Calculations on a (11-20) slab of rhombohedral SnGeSeTe [R3m, rhombohedral] (8.5 Å thick film) with rev-vdW-DF2 yield a surface energy of 0.40 J/m². Calculations on a (100) slab of ferroelectric orthorhombic HfO2 (5.3 Å thick film) with DFT-r2SCAN (remark: doubtful: it includes the strain energy of another functional's geometry) yield a surface energy of 1.47 J/m². Calculations on the (11-20) surface of K2ClI [R-3m] (4.5 Å film) with WC yield a surface energy of 0.21 J/m². Calculations on a (010) slab of orthorhombic ordered NiGe0.5Si0.5 [Pmc2_1, orthorhombic] (11.5 Å thick film) with DFT-PBE yield a surface energy of 1.92 J/m². With DFT-PBEsol, we obtain for a (110) slab of cubic Cu4OSe [P-43m, cubic] (6.6 Å thick film) a surface energy of 0.44 J/m². Calculations on the (110) surface of LiBi [P4/mmm] (14.2 Å film) with r2SCAN+D3(BJ) (remark: doubtful: it includes the strain energy of another functional's geometry) yield a surface energy of 0.57 J/m². Calculations on a (11-20) slab of hexagonal RuIr [P-6m2, hexagonal] (4.1 Å thick film) with PET-MAD-S 1.6 (machine-learned potential) yield a surface energy of 3.15 J/m². Calculations on the (010) surface of ScMnNi2P2 [Pmc21] (6.9 Å film) with DFT-r2SCAN (remark: doubtful: it includes the strain energy of another functional's geometry) yield a surface energy of 1.82 J/m². Calculations on the (11-20) surface of PbCdTe2 [R-3m] (6.7 Å film) with DFT-PBE yield a surface energy of 0.33 J/m². With PET-OMAD-S (machine-learned potential), we obtain for a (11-20) slab of trigonal GeSi3C3Sn [P3m1, trigonal] (8.5 Å thick film) a surface energy of 1.03 J/m². Calculations on a (11-20) slab of rhombohedral AuAgI2 [R3m, rhombohedral] (6.8 Å thick film) with revPBE (remark: doubtful: it includes the strain energy of another functional's geometry) yield a surface energy of -0.10 J/m². With MACE-MPA-0 (machine-learned potential), we obtain for the (110) surface of FeCu [P4/mmm] (7.0 Å film) a surface energy of 1.72 J/m². With DFT-PBE, we obtain for a (010) slab of orthorhombic CdSb [Pbca, orthorhombic] (8.4 Å thick film) a surface energy of 0.29 J/m². Calculations on the (11-20) surface of InAlAsSb [P3m1] (13.0 Å film) with DFT-r2SCAN yield a surface energy of 0.53 J/m². With DFT-PBEsol, we obtain for a (11-20) slab of rhombohedral TiSiC2 [R3m, rhombohedral] (7.9 Å thick film) a surface energy of 2.12 J/m². Experiment gives Au (fcc, Fm-3m) a mean surface energy of 1.4 J/m² (solid surface tension). Calculations on a (111) slab of cubic Au [Im-3m, cubic] (9.4 Å thick film) with DFT-PBEsol yield a surface energy of 1.27 J/m².